First-principles data

Ba$_{15}$CaTi$_{24}$O$_{64}$ (Cm) by r2SCAN meta-GGA => density 4.77 g/cm³, energy above competing phases 78 meV/atom, cohesive energy 6.45 eV/atom
Ga3AlP4 (I-42m) by r2SCANh => volume 20.2 Å³/atom
Ag$_2$GeO$_3$ (P2$_1$2$_1$2$_1$) by r2SCAN meta-GGA => density 6.49 g/cm³, energy above competing phases 18 meV/atom, cohesive energy 3.97 eV/atom
AsTeSe$_2$ (P1) by r2SCAN+rVV10 => volume 31.9 Å³/atom